crystal; theory; remark; result
HfO2 covered by crystalline HfC, with 7 O/nm² at the interface; r²SCAN; "a learned potential made the glass; this method failed its lab check"; effective work function (EWF) 3.705 eV
Fm-3m Ag(111) on Pnma SrZnO2(001); r²SCAN+rVV10; this method failed a lab check: work of separation; separation work 1.09 J m⁻²